Simulation summary

Q: What does r²SCAN+rVV10 give for Pt_2 cluster supported on a MoS2 monolayer (lowest-energy non-flat-lying structure)?
A: The closest Pt···Pt contact within the cluster is 2.36 Å, the shortest distance to a surface S atom is 2.36 Å, the cluster net charge from Bader analysis is -0.02 e, the ms of the cluster (Hirshfeld, net) is 1.6 μB and the binding energy of the cluster to the surface, relative to the free cluster in the same frozen geometry (positive if bound) is 2.19 eV.